DFT results

Formula & Case & Method & Remark & ¹¹⁵In isotropic hyperfine coupling constant [MHz] & Principal hyperfine parameter A$_{ii}$ of ¹¹⁵In (smallest in magnitude) [MHz] & Principal hyperfine parameter A$_{ii}$ of ¹¹⁵In (second largest in magnitude) [MHz] & ¹¹⁵In hyperfine coupling tensor principal component (largest in magnitude) [MHz] \\
\hline
amorphous InGaZnO4 & In atom (neighbours O at 2.13, 2.16, 2.17, 2.17, 2.18 and 2.20 Å; nearest metal In at 3.09 Å; 4.69 Å from the defect) at an O vacancy (charge +1; the missing O was bonded to 3 In and 1 Ga; nearest metals In at 2.0 Å, In at 2.1 Å, In at 2.4 Å, Ga at 2.4 Å and Ga at 2.9 Å) & LAK on r2SCAN geometries & not checked against measurements; a learned potential made the glass; the isotropic part lacks core polarization; this form is never the stable one in HSE06 & 84.0 & 80.0 & 81.0 & 90.0 \\